Formula  Symmetry  experiment  Method  Remark  Result
Zr6CoGa2  P-62m  -  r2SCAN  the magnetic order is undecided  net moment 0.14 μB/atom
6H-carborundum  #186  shear modulus = 194 GPa (6H, ceramic, representative of fully dense polycrystal), Young's modulus = 450 GPa (6H, approximate value)  r2SCAN  -  shear modulus 203 GPa; Young's modulus 469 GPa
ThFe2Ge2  I4/mmm  -  r2SCAN  -  density 9.21 g/cm³; energy above competing phases -7 meV/atom; cohesive energy 5.03 eV/atom; states at Fermi level 0.36 per eV per atom
Sr4Rh  #64  -  r2SCAN+rVV10  -  volume 43.9 Å³/atom